DFT results

Within DFT-LDA, the neutral selenium self-interstitial in PtNi5Se8 in #119 (relative to the pure elements, supercell of 28 atoms) (remark: doubtful: it includes the strain energy of another functional's geometry) is found to have an energy of formation of 1.6 eV.
YSc2Ti3Pt3 in #38 was studied in r2SCAN+D3(BJ), where its average volume per atom equals 19 A^3/atom.
Within DFT (PBEsol), the (100) surface of TaRuCu2 in #139 (t_film = 5.4 Å) is found to have a WF of 4.7 eV.
VCr2Pt8 in #71 was studied in PBEsol+SOC, where its magnetic moment equals 0.5 μB per atom.
A (001) slab of Tl2ZrBr6 (thickness: approx. 12 Å, indexing: ordered cell) was studied in N12-SX, where its electron affinity equals 3.4 eV.
Within rev-vdW-DF2, substitutional chlorine on the sulfur site (site 4 of 6) in ordered SnS1.5Se0.5 in #156 (1-in-18 replacement) (remark: doubtful) is found to have a substitutional energy of -0.4 eV.
Neutral indium on the arsenic site (site 2 of 2) in In6P2As3Sb in #115 (24-atom host supercell) was studied in DFT (r2SCAN) (remark: doubtful: the moment doesn't fit the electron count, so bands are partly filled on this k-mesh), where its total magnetic moment per cell equals 0.988 μB and its highest spin moment of any atom equals 0.149 μB.
Within SCAN+rVV10, the (010) surface of YHOS in P21/m (7.7 Å film) is found to have an electron affinity of 2.0 eV.
Substitutional cadmium on the tantalum site (4-fold site) in Ta5Si3 in #69 (1-in-20 replacement) was studied in DFT (r2SCAN), where its D(E) averaged from about 0.4 eV below to about 0.4 eV above EF equals 0.355 states/eV per atom.
Within DFT (PBEsol), substitutional silicon on the aluminum site (site 1 of 2) in In4Al2P3As3 in #156 (1-in-8 replacement) (remark: doubtful: the moment doesn't fit the electron count, so bands are partly filled on this k-mesh) is found to have a calculated occupied-unoccupied gap of 0.000 eV.
A neutral missing tellurium atom in MnTe2 in #63 (24-atom host supercell) was studied in rVV10, where its average outward displacement of the defect's nearest neighbors equals 0.405 angstrom and its maximum host-atom displacement Δr_max equals 1.522 angstrom.
Within MACE-MPA-0 (machine-learned potential), a neutral Ge-on-Co antisite in Fe6CoGe in P4/mmm (32-atom cell, from the pure elements) is found to have an energy of formation of -0.4 eV.
A neutral missing tellurium atom (site 1 of 6) in CdHgZnTe3 in #156 (36-atom host supercell) was studied in hybrid DFT (HSE06), where its average outward displacement of the defect's nearest neighbors equals 0.092 angstrom and its maximum host-atom displacement Δr_max equals 1.858 angstrom.
A neutral missing nickel atom in ZrNiCuZn in #216 (32-atom host supercell) was studied in hybrid DFT (HSE06), where its D(E) averaged from about 0.4 eV below to about 0.4 eV above EF equals 0.554 states/eV per atom.
The (101) surface of Ru2CoAl3 in #123 (t_film = 13.9 Å) was studied in DFT-LDA, where its WF equals 4.4 eV.
Within DFT (PBEsol), substitutional tin on the titanium site (site 4 of 4) in ordered Hf0.25Zr0.5Ti1.25N in #25 (1-in-15 replacement) is found to have a D(E) averaged from about 0.4 eV below to about 0.4 eV above EF of 0.533 states/eV per atom.
Within hybrid DFT (HSE06), Ti2Co3Ge in P63/mmc is found to have a D(E) averaged from about 0.4 eV below to about 0.4 eV above EF of 0.606 states/eV per atom.
Within hybrid DFT (HSE06), the (100) surface of CoPtCu in #107 (t_film = 4.0 Å) is found to have a D(E) averaged from about 0.2 eV below to about 0.2 eV above EF of 0.295 states/eV per atom, a spin polarisation in the vicinity of the Fermi level of -18.29 % and a highest spin moment of any atom of 2.432 μB.
Within DFT (r2SCAN), neutral yttrium on the aluminum site in Y3FeAl3Sn2 in #189 (27-atom host supercell) is found to have a D(E) averaged from about 0.4 eV below to about 0.4 eV above EF of 0.408 states/eV per atom.
Within hybrid DFT (HSE06), RbKNaSb in #164 is found to have an a-axis length of 5.675 angstrom and a cell length c of 11.39 angstrom.
A neutral missing barium atom (8-fold site) in Ba3Zr2O6 in #139 (33-atom host supercell) was studied in DFT (PBEsol) (remark: doubtful: the average over energy may be far from the value at the Fermi level itself, and can even change the other way), where its D(E) averaged from about 0.4 eV below to about 0.4 eV above EF equals 0.188 states/eV per atom.
Within optB86b-vdW, a sheet of NbMoSe4 is found to have a WF of 5.6 eV.
The (001) surface of YScIr in Pnma (17.1 Å film) was studied in DFT (r2SCAN), where its D(E) averaged from about 0.2 eV below to about 0.2 eV above EF equals 0.850 states/eV per atom.
Substitutional hafnium on the yttrium site (next to 3 N) in Y8CN3 in #166 (1-in-32 replacement) was studied in hybrid DFT (HSE06) (remark: doubtful: it includes the strain energy of another functional's geometry), where its substitutional energy equals 0.5 eV.
The (10-11) surface of LaC8 in P6/mmm (6.3 Å film) was studied in hybrid DFT (HSE06), where its WF equals 1.8 eV.
Pb2MgF6 in Fmmm was studied in TPSSh, where its calculated energy band gap equals 5.6 eV.
Cl substituting for O (3-fold site) in Ni5O8 in R-3m (1 in 16) was studied in DFT (r2SCAN) (remark: doubtful: it includes the strain energy of another functional's geometry), where its substitutional energy equals 0.8 eV.
Within MS1, Sn2HgS3 in I4/mmm is found to have a D(E) averaged from about 0.4 eV below to about 0.4 eV above EF of 0.277 states/eV per atom.
Ca2MoO5 in #5 was studied in PET-OMAD-S (machine-learned potential) (remark: without LO-TO splitting), where its highest Γ-point phonon frequency equals 789 cm⁻¹.
Substitutional tungsten on the zirconium site (site 1 of 3) in Zr10Si7 in #162 (1-in-30 replacement) was studied in HSE12s, where its D(E) averaged from about 0.4 eV below to about 0.4 eV above EF equals 0.425 states/eV per atom.
Within BLYP, the (110) surface of MgZrPtAg in #216 (t_film = 9.3 Å) is found to have a D(E) averaged from about 0.2 eV below to about 0.2 eV above EF of 0.668 states/eV per atom.
A (100) slab of YZnGa3 (approx. thickness 8 Å, Al instead of the outermost Ga) was studied in hybrid DFT (HSE06), where its calculated energy band gap equals 0.0 eV.